Calculated properties

Calculations on an Al(CH3) adsorbate on γ-phase TiAl(110) with Al termination with rev-vdW-DF2 yield a shortest adsorbate-to-substrate Al–Ti bond distance of 2.58 Å, a shortest Al-Al bond length at the adsorbate/surface interface of 2.84 Å, an internal Al-C bond length of the adsorbate of 1.97 Å and an internal C-H bond length of the adsorbate of 1.10 Å.

Calculations on AlMe2Cl adsorbed on bare Ti(0001) (coverage 0.84 per nm², intact) with vdW-DF2 (remark: at best metastable, as a reacted form is lower in r2SCAN+rVV10) yield a shortest Al(adsorbate)-Ti(surface) bond length of 2.72 Å.